DFT results

Compound; Case; Theory; Remark; net unpaired spin inside the atomic Voronoi polyhedron [electrons]
diamond cubic silicon; rhodium at a substitutional site, charge 0, spin 1/2, about C3v symmetry, nucleus: Rh with 4 Si at 2.30 to 2.34 Å, part of the defect, 2.34 Å from the atom with the most spin; r2SCAN on HSE06 geometries; sensitive to the k-mesh; 0.217